[transition-state theory on optB88-vdW//r²SCAN+rVV10] amorphous SiO2 with 4.1 OH/nm², reaction O-H* + Ru(tmm)(CO)3 → O-Ru(CO)3(tmm·H)* (Ru(tmm)(CO)3 = tricarbonyl(trimethylenemethane)ruthenium), cell footprint 1.45 nm², gas pressure set to 10 Pa (remark: r2SCAN+rVV10 missed its lab check on sticking probabilities; one patch of a glass that a learned potential made; the product can fall back, so it assumes a further step that takes 1 s; the reference surface relaxed to a lower form; the slab has a lower form): lg(r_net / s⁻¹) per site, competing pathways excluded, T = 150 °C = -0.4, lg(r_net / s⁻¹) per site, competing pathways excluded, T = 250 °C = -2.8, lg(r_net / s⁻¹) per site, competing pathways excluded, T = 350 °C = -4.6, lg(r_net / s⁻¹) per site, competing pathways excluded, T = 450 °C = -5.9
[transition-state theory on rev-vdW-DF2//r²SCAN+rVV10] clean molybdenum (110) surface, reaction [C4H9S]* + Mo(MeCp)(CO)2(NO) → [C4H9S]Mo(MeCp)(CO)(NO)* + CO (Mo(MeCp)(CO)2(NO) = dicarbonyl(methylcyclopentadienyl)(nitrosyl)molybdenum) at a full inhibitor layer of butanethiol (bound by BuSH → C4H9S* + ½ H2; 5.9 per nm²), less one molecule per cell,, cell footprint 1.54 nm², gas pressure set to 10 Pa (remark: not checked against measurements; from a constrained structure, not a true saddle; other bonds change too; the top may be a constrained point on the way into the layer; with estimated vibrations): lg(r_net / s⁻¹) per site, competing pathways excluded, T = 150 °C = -25.2, lg(r_net / s⁻¹) per site, competing pathways excluded, T = 250 °C = -20.8, lg(r_net / s⁻¹) per site, competing pathways excluded, T = 350 °C = -17.8
[transition-state theory on rev-vdW-DF2//r²SCAN+rVV10] bare C54-TiSi2(001), reaction Hf(NMe2)4 → C8H23HfN4* + H* (by C-H scission; Hf(NMe2)4 = tetrakis(dimethylamido)hafnium) at a full inhibitor layer of acetic acid (bound by AcOH → C2H3O2* + H*; 3.2 per nm²), less one molecule per cell,, 1.57 nm² cell, gas at 10 Pa (remark: not checked against measurements; assumes that the H is carried off; the slab has a lower form; with estimated vibrations): lg(r_net / s⁻¹) per site, competing pathways excluded, T = 150 °C = -2.7, lg(r_net / s⁻¹) per site, competing pathways excluded, T = 250 °C = -3.5, lg(r_net / s⁻¹) per site, competing pathways excluded, T = 350 °C = -4.1
[transition-state theory on r²SCAN+rVV10] clean tungsten (110) surface, reaction Ru(EtCp)2 → C14H17Ru* + H* (by C-H scission; Ru(EtCp)2 = bis(ethylcyclopentadienyl)ruthenium) at a full inhibitor layer of aniline (bound by aniline → C6H6N* + ½ H2; 2.0 per nm²), cell footprint 1.48 nm², gas pressure set to 10 Pa (remark: not checked against measurements; assumes that the H is carried off; with estimated vibrations): lg(r_net / s⁻¹) per site, competing pathways excluded, T = 150 °C = 4.2, lg(r_net / s⁻¹) per site, competing pathways excluded, T = 250 °C = 4.1, lg(r_net / s⁻¹) per site, competing pathways excluded, T = 350 °C = 4.0